a-InGaZnO4 (cooling rate 270 K/ps), O atom (bonded to 3 In and 1 Zn; 3.40 Å from the defect) at interstitial H (charge -1; as H on metal; nearest metals In at 1.8 Å, Zn at 2.0 Å, Zn at 2.5 Å, Ga at 3.2 Å and Zn at 3.2 Å) | LAK on r²SCAN geometries (remark: such values missed their lab check; a learned potential made the glass; usually not the lowest form at this charge; includes a lasting rearrangement of the glass) | quadrupole coupling C_Q of ¹⁷O: 2.61 MHz